Simulation summary

BaAg7Zn5 (Cm, #8), Ag-site Pb (next to 6 Ag, 2 Ba and 4 Zn), 1 in 14 / PBEsol / density of states within about 0.4 eV of the Fermi energy 0.350 states/eV per atom